[PBEsol] triclinic Cd2ZnHg5S6Se2 (space group P1, triclinic): excess enthalpy over a mechanical mixture of Cm CdZn3S3Se and Cm CdHg3S3Se = 6.732 meV atom⁻¹
[PBEsol+D3] triclinic CdZn2HgS3Se (space group P1, triclinic) (remark: doubtful: it includes the strain energy of another functional's geometry): excess enthalpy over a mechanical mixture of Cm CdZn3S3Se and Cm CdHg3S3Se = 7.285 meV atom⁻¹